Crystal & Symmetry & Case & Functional & Result \\
\hline
orthorhombic In2AlP3 & Imm2, orthorhombic & temperature: 300 & DFT (r2SCAN) & lattice thermal conductivity in its best direction at 300 K by the Boltzmann equation in r2SCAN 39.91 W/(m K); mean lattice thermal conductivity with one isotope of each element at 300 K by the Boltzmann equation in r2SCAN 33.49 W/(m K); share of the heat-carrying phonons' scattering that is by four-phonon collisions at 300 K by the Boltzmann equation in r2SCAN 10.9 %; free path beyond which half of the heat is carried at 300 K by the Boltzmann equation in r2SCAN 528.9 nm; lattice thermal conductivity along a at 300 K by the Boltzmann equation in r2SCAN 30.41 W/(m K); lattice thermal conductivity along b at 300 K by the Boltzmann equation in r2SCAN 39.91 W/(m K) \\
trigonal CaIr2P2 & P3221, trigonal & - & strained cells' stresses (r²SCAN+rVV10) & longitudinal modulus, as AMSET was given it 229 GPa \\